First-principles data

GaAs [F-43m], B on Ga's site at the As core of the 90° Shockley partial, Burgers vector 1/6⟨112⟩, line along ⟨110⟩, glide plane (111), core structure: glide set, with the double-period reconstruction, one defect per 16.0 Å of line / r²SCAN (remark: not checked against measurements) / core-site defect level (0/-2) above bulk Ev 0.61 eV / core-site defect level (-2/-3) above bulk Ev 0.72 eV
InP [F-43m], Ni on In's site at the P core of the 30° Shockley partial, Burgers vector 1/6⟨112⟩, line along ⟨110⟩, glide plane (111), core structure: glide set, with its core atoms paired along the line, one defect per 16.7 Å of line / r²SCAN (remark: not checked against measurements) / bulk defect level (0/-1) above Ev 0.40 eV
cubic SiC [F-43m], N_i at the Si-terminated core of the Lomer dislocation, Burgers vector 1/2⟨110⟩, line along ⟨110⟩, glide plane (001), core structure: 5/7 ring, one defect per 12.3 Å of line / r²SCAN (remark: not checked against measurements; the crystal between the cell's cores is strongly sheared) / core-site defect level (+3/0) above bulk Ev 0.69 eV / core-site defect level (0/-1) above bulk Ev 1.38 eV / bulk defect level (+3/+1) above Ev 0.54 eV / bulk defect level (+1/0) above Ev 0.74 eV